[r2SCAN meta-GGA] Sc6NiRh2 [Fmmm]: density of states at the Fermi level = 0.72 per eV per atom
[r2SCAN+U shifted to the HSE06 gap] CaFe₂O₂(AsO₄)₂ [C2/m]: long-wavelength refractive index = 2.27, high-frequency dielectric constant = 5.13, refractive index at a wavelength of 589 nm = 2.78, birefringence Δn at long wavelengths = 0.437, refractive-index anisotropy at 589 nm = 0.895, direct absorption edge (α = 1 μm⁻¹) = 2.13 eV
[r2SCAN meta-GGA] Dy₃CuSiSe₇ [P6₃]: volume per atom = 22.9 Å³ per atom
[r2SCAN meta-GGA] Cu3ZnTe4 [P-43m]: average interband ε₂ between 800 and 2500 nm = 25
[r2SCAN meta-GGA] ScZrFe₂Si₂C [Cm]: density of states at the Fermi level = 0.41 per eV per atom
[r2SCAN meta-GGA] CaMnOSe [Cmc2₁]: electron effective mass along [001] = 0.72 m_0, a-axis electron effective mass = 0.73 m_0, me* along b = 0.76 m_0
[r2SCAN meta-GGA] Pd-Ag compound Pd₅Ag₇ [C2/m]: palladium 4d density of states at the Fermi energy per eV per palladium atom = 0.33, silver 4d density of states at the Fermi energy per eV per silver atom = 0.040
[r2SCAN meta-GGA] lanthanum zinc rhodium oxide La₂ZnRhO₆ [R3̄]: real permittivity ε′ at 633 nm = 6.7, imaginary part of the dielectric function at 633 nm = 1.3
[r2SCAN+rVV10] Sr3Pa2MgP6 [C2/m]: electron band mass = 0.74 m_0
[r2SCAN meta-GGA] Zr2CrCo3 [R-3m]: principal EFG component Vzz at the Zr site = 1.35 ×10²¹ V/m², quadrupole asymmetry parameter for zirconium = 0.00, Zr NQCC (absolute value) = 5.74 MHz, max. NQR freq. (Zr) = 1.72 MHz, principal EFG component Vzz at the Cr site = -3.05 ×10²¹ V/m², quadrupole asymmetry parameter for chromium = 0.00
[r2SCAN meta-GGA] Fe₆GeSi [P4/mmm]: principal EFG component Vzz at the Ge site = 0.44 ×10²¹ V/m², quadrupole asymmetry parameter for germanium = 0.00, Ge NQCC (absolute value) = 2.11 MHz, max. NQR freq. (Ge) = 0.351 MHz, principal EFG component Vzz at the Si site = -0.17 ×10²¹ V/m², quadrupole asymmetry parameter for silicon = 0.00
[r2SCAN meta-GGA] Sr-Cu-Au-Al compound Sr₂CuAuAl₄ [Amm2]: wavelength of the dip in R(λ) = 670 nm, reflectivity at the dip = 48 %